First-principles data

3C-SiC in F-43m, B migration by the interstitial mechanism, path: the lowest for long-range travel, charge +3
functional: r²SCAN
remark: not checked against measurements
diffusion barrier at -1.5% volume change under isotropic (hydrostatic) strain: 3.015 eV
diffusion barrier at +1.5% volume change under isotropic (hydrostatic) strain: 2.830 eV
activation energy for migration in the most favorable orientation, (001) biaxial strain of -2%: 3.009 eV
activation energy for migration in the most favorable orientation, (001) biaxial strain of +2%: 2.675 eV
migration energy at -1% strain under uniaxial stress along [110], most favorable orientation: 2.878 eV
migration energy at +1% strain under uniaxial stress along [110], most favorable orientation: 2.757 eV

RhAl in Pm$\bar{3}$m, cubic, freestanding 1.05 nm (110) film, thickness: 5 atomic layers, adsorbate: N (ordered, top side only), coverage: 8 atoms/nm²
functional: RPBE on rescaled r²SCAN geometries
remark: functionals differ widely on its moments
largest atomic moment, m$_{max}$: 0.00 μB

bare Ir(111) slab, N atom (bonded to 2 N, and to Ir of the surface) of intact adsorbed benzotriazole, adsorption density 0.98 nm⁻²
functional: RPBE ΔSCF on r²SCAN+rVV10 geometries
remark: its lab check passed, but had no case like this
N 1s binding energy (referenced to the Fermi level, calibrated to one measured line): 399.25 eV

amorphous SiO2 with 4.1 OH per nm², C atom (in C3H9HfNO; bonded to 3 H and C) of the adsorbed product of the step (O)2Hf(NEtMe)2* + H2O → (O)2Hf(NEtMe)(OH)* + HNEtMe (earlier: Hf(NEtMe)4 binds at O-H and loses NEtMe as HNEtMe, then the grafted group loses NEtMe as HNEtMe to another O-H), coverage 0.69 per nm²
functional: HSE06 ΔSCF on r²SCAN+rVV10 geometries
remark: its lab check passed, but had no case like this; one small patch, and a learned potential made the glass; the surface is metastable, as it has a lower form; the product may have lower forms
C 1s binding energy (referenced to the vacuum level of the adsorbate-free surface, calibrated to one measured line): 289.99 eV

a-InGaZnO$_{4}$ obtained at a quenching rate of 3 K ps⁻¹, O atom (bonded to 2 In and 1 Zn; to 2 In, 1 Ga and 1 Zn without the defect; 1.54 Å from the defect) at interstitial H (charge -1; as a hydroxyl; nearest metals Ga at 2.4 Å, Ga at 2.4 Å, Zn at 2.5 Å, In at 3.1 Å and In at 3.2 Å)
functional: r²SCAN
remark: not checked against measurements; a learned potential made the glass; metals trap two of the electrons, and in HSE06 such forms are almost never as stable as charge +1; includes a lasting rearrangement of the glass; without the cell's charged background, about 0.2 eV higher per unit of positive charge; with the core hole its sign may differ
initial-state O 1s core-level binding energy shift relative to the O average in the defect-free film: -0.42 eV
O 1s binding energy shift without final-state effects, relative to the same atom in the absence of the defect: -0.46 eV

aqueous reaction H3PO4 + Si(OSiH3)3(OP(O)(OH)2) → Si(OSiH3)2(OP(O)(OH)2)2 + SiH3(OH), solutes in molecular (undissociated) form, 1 M in pure water, implicit solvation only
functional: DLPNO-CCSD(T)/CBS//B3LYP-D4 plus ωB97M-V/SMD solvation
remark: checked against only a few measurements
free-energy change ΔG from reactants to products at 25 °C: -1.1 kJ/mol

H/Si(100)-(2×1) with H-Si-Si-H dimers, etch step (*Si)2(*SiH)SiH + H(g) → (*Si)2SiH2 + *SiH• (H• breaking the Si-Si dimer bond; biaxially strained by -2%), in-plane cell area of 1.14 nm²
functional: r²SCAN+rVV10
change in the slab's outward dipole per simulation cell from the unreacted surface to the products before desorption: 0.00 e Å

La–Si co-doped polar o-phase Hf$_{0.5}$Zr$_{0.5}$O$_{2}$ (Pca2_1) with La on 6.25% and Si on 3.12% of cation sites, compensated by vacancies on 1.56% of O sites, stress-free, single Zr$_{15}$Hf$_{14}$La$_{2}$SiO$_{63}$ special quasirandom structure, lowest-barrier path found without constraints for polarization reversal in 32 formula units
functional: r²SCAN+rVV10
cell volume per cation at the saddle point: 34.49 Å3
calculated band-gap energy (at the transition state): 4.26 eV

one Au atom on a free-standing 1H-MoS$_{2}$ sheet with an isolated Mo vacancy, at the energy maximum along the penetration reaction coordinate
functional: r²SCAN+rVV10
vertical distance from the sheet midplane: 0.42 Å
Bader charge of Au: 0.24 e
Hirshfeld spin population of Au, N↑ − N↓: 0.20 μB
net spin magnetization: 1 μB
shortest gold–sulfur distance: 2.38 Å
shortest gold–molybdenum distance: 2.93 Å

Mo(NH)Cl$_{3}$* → Mo(NH)Cl$_{2}$* + Cl* on the Mo/N-terminated β-Mo$_{2}$N(001) surface
functional: rev-vdW-DF2
remark: this method puts whole depositions too far uphill; the program warned about an electronic state
reaction energy with each species adsorbed separately: 0.19 eV

clean (10$\bar{1}$0) facet of wurtzite-structure ZnO, reaction ZnCl2(NMe3)* + 2 H* (on O) → Zn vacancy holding 2 H + ZnCl2(NMe3)(g) at a top Zn atom (originally bonded to 3 O), cell area 1.34 nm²
functional: rev-vdW-DF2//r²SCAN+rVV10
remark: not checked against measurements; a state may be metastable
etch product desorption energy: 2.70 eV

AlN(10-10), with one NH2 on each top Al and one H on each top N, gain peak (mostly the N-H stretch of weakly hydrogen-bonded NH bonded to three Al) in the infrared difference spectrum (after less before, reacting groups only, field normal to the surface, 20 cm-1 line width) of the step N-H* + SiMe3(NMe2) → N-SiMe3* + HNMe2, 0.9 nm² cell
functional: r²SCAN+rVV10
remark: the product may have lower forms
harmonic wavenumber: 3382 cm^-1

an antiparallel bilayer of SnS2 sliding from AbC AcB to AbC BaC stacking, under a vertical pressure of 8 GPa, sites lettered from the bottom, anions in capitals
functional: LDA
remark: not checked against measurements
unit-cell parameter frozen at the single-layer value: 3.619 Å
Δ(V$_{vac}$,top − V$_{vac}$,bottom): -224.5 mV
switchable 2D polarization (half the absolute change in out-of-plane dipole moment per unit area): 0.994 pC/m
activation energy for interlayer sliding: 96.27 meV per unit cell
interlayer slip barrier per unit interface area: 8.487 meV/Å²
maximum shear stress along the interlayer sliding path: 2013 MPa

Mo(110) (clean surface), reaction IiPr → C9H15N2* + H* (by C-H scission; IiPr = 1,3-diisopropylimidazol-2-ylidene), supercell area of 1.12 nm²
functional: r²SCAN+rVV10
remark: not checked against measurements
reaction energy from the separated reactants to the adsorbed products, with the surface annealed: -4.29 eV

a free-standing (111) film of 8 cation layers cut from non-polar orthorhombic (Pbcn) ZrO2, indexed on a 5.0 × 5.6 × 5.2 Å cell, bare
functional: PBEsol on r²SCAN+rVV10 geometries
remark: not checked against measurements
bulk energy of the parent phase with respect to monoclinic P21/c bulk: 159.5 meV per cation

a C dangling bond (backed by three Si) near the interface of SiO2 on the polar faces of 4H-SiC, 0.8 Å into the 4H-SiC from interface 2, the C face, (000-1), of 4H-SiC against SiO2, total charge 0, reaction: C• + NH3 → C-NH2 + H
functional: LC-ωPBE
remark: one path at one site in one model; not checked against measurements
energy change from the isolated neutral dangling bond and gaseous NH$_{3}$ to the initial state: -0.54 eV
transition-state energy, E$_{TS}$, with the bare neutral dangling bond and NH$_{3}$ in the gas phase as the energy zero: 3.08 eV
energy of the final state with respect to the neutral dangling bond plus free NH$_{3}$: 1.70 eV